{"compound": "the gas-phase protolysis WF6 + HN(CH3)2 → W(N(CH3)2)F5 + HF", "method": "PW6B95-D3(BJ)//ωB97X-D3(BJ)", "remark": "the same calculation in ωB97M-V missed its lab check on transition metals' reaction enthalpies", "reaction enthalpy at 298 K [kJ/mol]": 10.9}
{"compound": "the gas-phase reaction CH3CHO → CH3CO + H", "method": "ωB97M(2)//PBE0-D3(BJ)", "remark": "not checked against measurements", "reaction enthalpy at 298 K [kJ/mol]": 371.6}
{"compound": "gas-phase reaction LaEt3 + H2O → LaEt2(OH) + C2H6", "method": "r2SCAN-D4//PBE0-D3(BJ)", "remark": "not checked against measurements", "reaction enthalpy at 298 K [kJ/mol]": -188.6}
{"compound": "bimolecular gas-phase abstraction [Cu(dmap)2] + H → [Cu(CH₃N(CH₂)CH₂CH(CH₃)O)(dmap)] + H₂", "system": "dmap: 1-dimethylamino-2-propoxide", "method": "r2SCAN-D4//ωB97X-D3(BJ)", "remark": "the same calculation in ωB97M-V missed its lab check on transition metals' reaction enthalpies", "reaction enthalpy at 298 K [kJ/mol]": -155.7}
{"compound": "gas-phase reaction SiH3(NHMe) → SiH4 + HN=CH2", "method": "ωB97M-V//PBE0-D3(BJ)", "remark": "not checked against measurements", "reaction enthalpy at 298 K [kJ/mol]": 149.8, "Gibbs energy of reaction at 298 K and 1 bar [kJ/mol]": 112, "Gibbs energy of reaction at 500 K and 1 bar [kJ/mol]": 86, "Gibbs energy of reaction at 700 K and 1 bar [kJ/mol]": 61}
{"compound": "gas-phase reaction Si(NHiPr)(NMe2)3 → Si(NH2)(NMe2)3 + propene", "method": "CCSD(T)//PBE0-D3(BJ)", "remark": "not checked against measurements", "reaction enthalpy at 298 K [kJ/mol]": 68.8}
{"compound": "gas-phase reaction Hf(N(CH3)2)3Cp → Hf(N(CH3)2)3 + Cp", "method": "optB88-vdW//PBE0-D3(BJ)", "remark": "not checked against measurements", "reaction enthalpy at 298 K [kJ/mol]": 393.8}
{"compound": "gas-phase reaction Al(CH3CH(CH2)CH3)2(MeCp) → AlH(CH3CH(CH2)CH3)(MeCp) + CH3C(CH2)CH3", "method": "RPBE//PBE0-D3(BJ)", "remark": "the same calculation in ωB97M-V missed its lab check", "reaction enthalpy at 298 K [kJ/mol]": 47.9}
{"compound": "gas-phase reaction Li(NMe2) → LiH + MeN=CH2", "method": "CCSD(T)//PBE0-D3(BJ)", "remark": "not checked against measurements", "reaction enthalpy at 298 K [kJ/mol]": 145.2}
{"compound": "gas-phase reaction cyclo[C(CH2CH3)(SiI3)CHCHCHCH] → cyclo[C(CHCH3)CHCHCHCH] + SiHI3", "method": "rev-vdW-DF2//PBE0-D3(BJ)", "remark": "not checked against measurements", "reaction enthalpy at 298 K [kJ/mol]": 105.8}
{"compound": "gas-phase reaction CH3CH2CHCH2 → CH3CHCHCH2 + H", "method": "CCSD(T)//PBE0-D3(BJ)", "remark": "not checked against measurements", "reaction enthalpy at 298 K [kJ/mol]": 352.5}
{"compound": "gas-phase reaction Zn(OtBu)2 + H2S → Zn(OtBu)(SH) + tBuOH", "method": "ωB97M-V//PBE0-D3(BJ)", "remark": "not checked against measurements", "reaction enthalpy at 298 K [kJ/mol]": -55.9, "Gibbs energy of reaction at 298 K and 1 bar [kJ/mol]": -66, "Gibbs energy of reaction at 500 K and 1 bar [kJ/mol]": -74, "Gibbs energy of reaction at 700 K and 1 bar [kJ/mol]": -83}
{"compound": "the gas-phase reaction HN(CH3)2 + Si(O)(OSiH3)2 → Si(OH)(OSiH3)2(N(CH3)2)", "system": "second reactant: a molecular model of a silanone, which is an Si=O; surface modeled: silica", "method": "ωB97M-V//ωB97X-D3(BJ)", "remark": "not checked against measurements", "reaction enthalpy at 298 K [kJ/mol]": -259.4, "Gibbs energy of reaction at 100 °C and 1 bar [kJ/mol]": -197.5, "Gibbs energy of reaction at 200 °C and 1 bar [kJ/mol]": -180.8, "Gibbs energy of reaction at 300 °C and 1 bar [kJ/mol]": -164.4, "Gibbs energy of reaction at 400 °C and 1 bar [kJ/mol]": -148.1}
{"compound": "the gas-phase reaction Ga(NEtMe)3 + NH3 → Ga(NH2)(NEtMe)2 + HNEtMe", "method": "r2SCAN-D4//PBE0-D3(BJ)", "remark": "not checked against measurements", "reaction enthalpy at 298 K [kJ/mol]": -4.3}
{"compound": "the gas-phase reaction Al(N(CH3)2)2F → Al(N(CH3)2)F + N(CH3)2", "method": "CCSD(T)//PBE0-D3(BJ)", "remark": "not checked against measurements", "reaction enthalpy at 298 K [kJ/mol]": 385.8}
{"compound": "gas-phase reaction WOBr4 → WBr4 + O", "method": "ωB97M(2)//PBE0-D3(BJ)", "remark": "not checked against measurements", "reaction enthalpy at 298 K [kJ/mol]": 588.9}
{"compound": "the gas-phase reaction SiI2(CH3)2 → SiI(CH3)2 + I", "method": "rev-vdW-DF2//PBE0-D3(BJ)", "reaction enthalpy at 298 K [kJ/mol]": 302.7}
{"compound": "gas-phase reaction CF2CCHCCF → CFCCHCCF + F", "method": "RPBE//PBE0-D3(BJ)", "remark": "not checked against measurements", "reaction enthalpy at 298 K [kJ/mol]": 442.5}
{"compound": "gas-phase reaction GaI3 + H2O → GaI2(OH) + HI", "method": "CCSD(T)//PBE0-D3(BJ)", "remark": "not checked against measurements", "reaction enthalpy at 298 K [kJ/mol]": 67.7}
{"compound": "gas-phase reaction SiMe2(NMe2)2 + HF → SiMeF(NMe2)2 + CH4", "method": "r2SCAN-D4//PBE0-D3(BJ)", "reaction enthalpy at 298 K [kJ/mol]": -170.7}
{"compound": "gas-phase reaction ZrI4 + HF → ZrFI3 + HI", "method": "r2SCAN-D4//PBE0-D3(BJ)", "remark": "not checked against measurements", "reaction enthalpy at 298 K [kJ/mol]": -34.8}
{"compound": "the gas-phase reaction Ti(C5Me5)(OMe)3 + H2 → TiH(OMe)3 + C5Me5H", "method": "ωB97M-V//PBE0-D3(BJ)", "remark": "not checked against measurements", "reaction enthalpy at 298 K [kJ/mol]": 139.6, "Gibbs energy of reaction at 298 K and 1 bar [kJ/mol]": 115, "Gibbs energy of reaction at 500 K and 1 bar [kJ/mol]": 99, "Gibbs energy of reaction at 700 K and 1 bar [kJ/mol]": 84}
{"compound": "gas-phase protolysis Ru(C2H5)Cp(CO)2 + CH3CH(CH3)OH → Ru(CH3CH(CH3)O)Cp(CO)2 + C2H6", "method": "ωB97M-V//ωB97X-D3(BJ)", "remark": "this method missed its lab check on transition metals' reaction enthalpies", "reaction enthalpy at 298 K [kJ/mol]": 10.0, "Gibbs energy of reaction at 100 °C and 1 bar [kJ/mol]": 20.7, "Gibbs energy of reaction at 200 °C and 1 bar [kJ/mol]": 24.2, "Gibbs energy of reaction at 300 °C and 1 bar [kJ/mol]": 28.0, "Gibbs energy of reaction at 400 °C and 1 bar [kJ/mol]": 31.8}
{"compound": "gas-phase reaction SiCl3N(CH3)2 → CH3NCH2 + SiHCl3", "method": "ωB97M-V//PBE0-D3(BJ)", "remark": "not checked against measurements", "reaction enthalpy at 298 K [kJ/mol]": 169.4}
{"compound": "gas-phase reaction C6H5NH2 + Si(OH)3(Si(OH)3) → SiH(OH)3 + Si(OH)3(NHC6H5)", "system": "second reactant: a molecular model of an oxygen vacancy, which is an Si-Si bond; surface modeled: silica", "method": "CCSD(T)//ωB97X-D3(BJ)", "remark": "not checked against measurements", "reaction enthalpy at 298 K [kJ/mol]": -100.1}
{"compound": "gas-phase reaction GeCl3(NHiPr) → GeCl3(NH2) + propene", "method": "ωB97M-V//PBE0-D3(BJ)", "remark": "not checked against measurements", "reaction enthalpy at 298 K [kJ/mol]": 71.5, "Gibbs energy of reaction at 298 K and 1 bar [kJ/mol]": 17, "Gibbs energy of reaction at 500 K and 1 bar [kJ/mol]": -22, "Gibbs energy of reaction at 700 K and 1 bar [kJ/mol]": -60}
{"compound": "gas-phase reaction Cl2 → 2 Cl", "method": "CCSD(T)//PBE0-D3(BJ)", "remark": "not checked against measurements", "reaction enthalpy at 298 K [kJ/mol]": 229.3}
{"compound": "the gas-phase ligand exchange IrCl3 + Zn(C2H5)2 → Ir(C2H5)Cl2 + Zn(C2H5)Cl", "method": "CCSD(T)//ωB97X-D3(BJ)", "remark": "not checked against measurements; a large T1 diagnostic; a species has a lower, rearranged form; strong spin-orbit coupling is left out", "reaction enthalpy at 298 K [kJ/mol]": -179.1}
{"compound": "gas-phase reaction SiCl3(NEtMe) → SiHCl3 + MeN=CHMe", "method": "CCSD(T)//PBE0-D3(BJ)", "remark": "not checked against measurements", "reaction enthalpy at 298 K [kJ/mol]": 147.0}
{"compound": "TaCl₅ + Si₂Cl₆ → Ta(SiCl₃)Cl₄ + SiCl₄ (silylation, gas phase)", "method": "r2SCAN-D4//ωB97X-D3(BJ)", "remark": "not checked against measurements", "reaction enthalpy at 298 K [kJ/mol]": 39.2}
{"compound": "gas-phase ligand exchange CuCl + Al(N(CH3)2)3 → Cu(N(CH3)2) + Al(N(CH3)2)2Cl", "method": "PW6B95-D3(BJ)//ωB97X-D3(BJ)", "remark": "not checked against measurements", "reaction enthalpy at 298 K [kJ/mol]": 66.2}
{"compound": "gas-phase reaction Si(CH3)3(N(CH3)2) + Si(OOH)(OSiH3)3 → Si(CH3)3(OOSi(OSiH3)3) + HN(CH3)2", "system": "second reactant: a molecular model of a hydroperoxide; surface modeled: silica", "method": "PW6B95-D3(BJ)//ωB97X-D3(BJ)", "remark": "not checked against measurements", "reaction enthalpy at 298 K [kJ/mol]": -64.7}